With r2SCAN, we obtain for the Zr_Cu–S_Cu defect pair in cubic copper (Fm-3m, no. 225) (108-site cell, d = 2.56 Å (sites 2.53 Å apart), no host neighbours in common) a relaxation volume difference ΔΩ_rel (pair minus sum of isolated defects) of 0.5 Å3, a largest displacement among the host lattice atoms of 0.24 Å, a Bader charge on Zr of 1.56 e, a d_min(Zr-Cu) of 2.63 Å, a distance of the zirconium atom from its nominal lattice position of 0.24 Å and a Bader charge on S of -0.85 e. With HSE06, we obtain for a pair made of a carbon-on-oxygen substitution and a sulfur-on-oxygen substitution in baddeleyite-type hafnium dioxide (charge +1, spin 1/2, on the O site with 3 Hf at a mean 2.08 Å and the O site with 3 Hf at a mean 2.08 Å, about C1 symmetry, nucleus: Hf with 6 O at 2.04 to 2.23 Å and 1 C at 2.37 Å, 2.37 Å from the atom with the most spin) (remark: the isotropic part lacks core polarization) a ¹⁷⁷Hf principal hyperfine coupling constant (smallest in magnitude) of 58.1 MHz, an intermediate-magnitude principal value of the ¹⁷⁷Hf hyperfine tensor of 58.2 MHz and a principal component of A(¹⁷⁷Hf) with the largest absolute value of 80.9 MHz. With r²SCAN+rVV10 on r²SCAN geometries, we obtain for (0001) cleavage through a layer of substitutional Ir on Ru sites in hexagonal ruthenium metal (P6_3/mmc, no. 194) (Ir coverage 3.95 atoms nm⁻² or 1 per 4 primitive 1×1 cells, no net cell charge, cleavage through a 2.13 Å interlayer gap) (remark: not checked against measurements) a relaxed work of separation W_sep (both surfaces combined) of 6.42 J m-2. With HSE06, we obtain for a Ga atom (bonded to 4 O at 1.83 to 1.88 Å; 3.4 Å from the defect's centre; 4.5 Å into the amorphous InGaZn4O7 from the interface) at N on O's site with added H (charge +6; 4.0 Å into the amorphous InGaZn4O7 from the interface) in a stack of a-HfO2-coated a-InGaZn4O7 (remark: one small model of the interface; includes a wider rearrangement of the stack; an unsure alignment; atoms move off their sites) a ground-state Ga partial charge from intrinsic atomic orbitals of 1.00 e. With LAK on r²SCAN geometries, we obtain for an In atom (bonded to 6 O; 3.52 Å from the defect) at an O vacancy with one H 2.7 Å away (charge -1; as H on metal; the missing O was bonded to 4 In; the metals nearest to the vacant site are In at 1.9 Å, In at 2.3 Å, In at 2.6 Å, In at 2.7 Å and In at 2.8 Å) in amorphous multicomponent oxide with In, Ga and Zn cations in a mole ratio of 3:1:1 (remark: such values missed their lab check, which had only other elements; a learned potential made the glass; it may ionize in a larger cell; metals trap two of the electrons, and in HSE06 such forms are almost never as stable as charge +1) a ¹¹⁵In quadrupolar coupling constant C_Q of 365 MHz. With rev-vdW-DF2, we obtain for atomic F on the FM Ni(111) surface (5 F adatoms per cell (10.5 nm⁻²), the most weakly bound one in its preferred site while the rest remain adsorbed) a lowest of the three F normal-mode frequencies in a rigid host of 227 cm^-1, a vibrational wavenumber of F in the frozen host (intermediate mode of three) of 261 cm^-1 and a largest of the three fluorine vibration frequencies in the rigid-lattice approximation of 361 cm^-1. With ωB97M-V/SMD//B3LYP-D4 with no outer waters, we obtain for [Ce(C2H4NO2)3(H2O)3](aq) (tricapped trigonal prismatic, doublet, ligand bound by 3 amine N and 3 carboxyl O; ligand, in any protonation state: glycinate) a HOMO eigenvalue of -8.267 eV, a LUMO energy level (E_LUMO, potentially a diffuse state) of 0.473 eV, a ΔG_solv (implicit solvent) of -321.8 kJ mol⁻¹ and a dipole moment of 11.32 D. With optB88-vdW//rev-vdW-DF2, we obtain for the reaction MoCp2Cl2(g) + CH3OH(g) → Mo(s) + 2 CpH(g) + CO(g) + 2 HCl(g) (remark: this method missed its lab check, putting depositions too far uphill) an E_elec(products) − E_elec(reactants) of 2.81 eV, a reaction free energy at 200 °C with each gas at 1 bar of 0.21 eV, a reaction free energy at 300 °C with each gas at 1 bar of -0.25 eV and a reaction free energy at 400 °C with each gas at 1 bar of -0.71 eV. With rev-vdW-DF2, we obtain for the reaction CoCp(CO)2* → Co(cyclo[CCHCHCHCH])(CO)2* + H* on Co/Si-terminated CoSi(100) precovered with 5.1 CH3 per nm² (slab area 1.56 × 10⁻¹⁴ cm² per cell) (remark: this method missed its lab check on clean surfaces' barriers) an activation energy (Ea) relative to the adsorbed reactant state of 0.20 eV, a saddle-point energy with respect to the gaseous reactant of -1.56 eV and a ΔΔE_TS (covered − clean, each vs. gas phase) of 0.55 eV. With r2SCAN, we obtain for monoclinic HfO2, space group P21/c, with Y on 6.25% and V on 6.25% of cation sites (fully relaxed, single Hf28Y2V2O64 SQS) (remark: not checked against measurements) an energy difference from the polar Pca2_1 phase, E − E(Pca2_1) of -50.3 meV per formula unit. Calculations on an O atom (bonded to 2 In and 1 Ga; 3.92 Å from the defect) at an O vacancy holding two H (charge +2; as one H on metal and a hydroxyl; the missing O was bonded to 3 Ga; nearest metals Ga at 1.9 Å, Ga at 2.0 Å, Ga at 2.4 Å, In at 3.3 Å and Ga at 3.3 Å) in amorphous In-Ga mixed oxide with a molar In-to-Ga ratio of 1:1 with HSE06 on r²SCAN geometries (remark: such values missed their lab check; a learned potential made the glass) yield a nuclear quadrupole coupling constant C_Q of ¹⁷O of 5.56 MHz. With r²SCAN on r²SCAN+rVV10 geometries, we obtain for a free-standing (001) film of 6 cation layers cut from polar orthorhombic (Pca21) ZrO2 (polar axis c, 1×2 cell, with 2 × (OH⁻ added on the positive face and H⁺ added on the negative face), doped with 1 Ce for Zr per 53 Å² cell, dopants in the outermost cation layer at the polarization's positive face) (remark: the same calculation in r2SCAN+rVV10 missed its lab check) an E_seg(Ce) vs. slab center, negative means segregation is favored of -0.586 eV per Ce. With r²SCAN-D4/SMD//B3LYP-D4, we obtain for the aqueous cleavage of the Mo-O bond of MoO2(OH)-OMoO2OH (a cluster model of MoO3) by HF2⁻ with NH4⁺ (3 further explicit waters, etchant at 1 mol/L, its parts already together, a path on which the metal first binds the new group) (remark: this method missed its lab check; includes the metal's uptake of water; the metal may hold too few waters; forms with a further bridge, which can be much lower, were left out) a complexation free energy at 25 °C (reactant complex minus separated reactants) of -17.6 kJ mol⁻¹, a relative free energy of the pre-cleavage intermediate carrying a new non-aqua ligand on the metal (25 °C, sum of isolated reactants set to zero) of -40.4 kJ mol⁻¹ and a G_rel of the product complex (25 °C, reference: infinitely separated reactants) of -17.7 kJ mol⁻¹. With r²SCAN-D4/SMD//B3LYP-D4, we obtain for the aqueous cleavage of the Si-H bond of Si(OH)-H on an edge of a ten-atom cage cut from silicon and capped with H, as on a (100) face (a cluster model of silicon) by water (helped by NH3) (1 M etchant, 3 more waters treated explicitly, associative channel) (remark: this method missed its lab check) a complexation free energy at 25 °C (reactant complex minus separated reactants) of 4.4 kJ mol⁻¹, a Gibbs free energy of the first transition state (Si-O bond formation and H transfer) relative to the separated reactants at 25 °C of 37.8 kJ mol⁻¹, a Gibbs free energy at 25 °C of adduct intermediate Int1 referenced to the infinitely separated reactants of 32.0 kJ mol⁻¹, a Gibbs energy of the 2nd intermediate with respect to the infinitely separated reactants at 25 °C (bond ruptured, new group attached to the centre) of 36.6 kJ mol⁻¹, a Gibbs energy ΔG of transition state 3 (hydrogen transfer step) with respect to infinitely separated reactants at 25 °C of 32.4 kJ mol⁻¹ and a G_rel of the product complex (25 °C, reference: infinitely separated reactants) of -72.7 kJ mol⁻¹. With rev-vdW-DF2//r²SCAN+rVV10, we obtain for N2 on Ge(100)(2×1) with a single OH and a single H on each dimer, the OH groups aligned on one side of the row (molecularly adsorbed at 0.78 per nm²) (remark: not checked against measurements) an Ead (negative values indicate attraction to the surface) of -0.14 eV. Calculations on the gas-phase oxidative addition TaHCp2 + HCl → TaH2Cp2Cl with ωB97X-D3(BJ) (remark: the path may end in a higher isomer of the product) yield a Hirshfeld partial charge on Ta in the reaction product of 0.35 e.